Calculated properties

r²SCAN+rVV10 predicts that Al2Te2Se in Imm2 has a mean on-site force constant Φ_ii of Al of 148 N/m, a mean on-site force constant Φ_ii of Te of 118 N/m and a mean on-site force constant Φ_ii of Se of 123 N/m.
DFT-r2SCAN predicts that Zr2Pt2InSb in I-42d has a mean on-site force constant Φ_ii of Zr of 183 N/m, a mean on-site force constant Φ_ii of Pt of 179 N/m, a mean on-site force constant Φ_ii of In of 147 N/m and a mean on-site force constant Φ_ii of Sb of 165 N/m.
DFT-r2SCAN predicts that Sr2Ga2O5 in Pbca has a mean on-site force constant Φ_ii of Sr of 120 N/m, a mean on-site force constant Φ_ii of Ga of 365 N/m and a mean on-site force constant Φ_ii of O of 199 N/m.
r²SCAN+U predicts that Ca2FeSbO6 in P21/c has a mean on-site force constant Φ_ii of Ca of 128 N/m, a mean on-site force constant Φ_ii of Fe of 227 N/m, a mean on-site force constant Φ_ii of Sb of 590 N/m and a mean on-site force constant Φ_ii of O of 194 N/m.
DFT-r2SCAN predicts that Cd2(SO4)(OH)2 in C2/c has a mean on-site force constant Φ_ii of Cd of 146 N/m, a mean on-site force constant Φ_ii of H of 275 N/m, a mean on-site force constant Φ_ii of S of 1188 N/m and a mean on-site force constant Φ_ii of O of 357 N/m.
DFT-r2SCAN gives sodium zinc orthosilicate in Pna2_1 a mean on-site force constant Φ_ii of Na of 66 N/m, a mean on-site force constant Φ_ii of Zn of 194 N/m, a mean on-site force constant Φ_ii of Si of 722 N/m and a mean on-site force constant Φ_ii of O of 279 N/m.
DFT-r2SCAN gives TlFeS2 in C2/m a mean on-site force constant Φ_ii of Tl of 18 N/m, a mean on-site force constant Φ_ii of Fe of 205 N/m and a mean on-site force constant Φ_ii of S of 114 N/m.
DFT-r2SCAN gives chlorspodiosite (Ca2(PO4)Cl) a mean on-site force constant Φ_ii of Ca of 114 N/m, a mean on-site force constant Φ_ii of P of 1020 N/m, a mean on-site force constant Φ_ii of O of 325 N/m and a mean on-site force constant Φ_ii of Cl of 66 N/m.
r²SCAN+U+rVV10 gives cobalt tetrachloroaluminate in C2/c a mean on-site force constant Φ_ii of Co of 98 N/m, a mean on-site force constant Φ_ii of Al of 261 N/m and a mean on-site force constant Φ_ii of Cl of 103 N/m.
DFT-r2SCAN gives HfZrO4 in I41/a a mean on-site force constant Φ_ii of Hf of 335 N/m, a mean on-site force constant Φ_ii of Zr of 327 N/m and a mean on-site force constant Φ_ii of O of 224 N/m.
DFT-r2SCAN gives GdCuO3 in R-3c a mean on-site force constant Φ_ii of Gd of 170 N/m, a mean on-site force constant Φ_ii of Cu of 343 N/m and a mean on-site force constant Φ_ii of O of 169 N/m.
DFT-r2SCAN predicts that Li2ThP2 in P-3m1 has a mean on-site force constant Φ_ii of Li of 42 N/m, a mean on-site force constant Φ_ii of Th of 165 N/m and a mean on-site force constant Φ_ii of P of 109 N/m.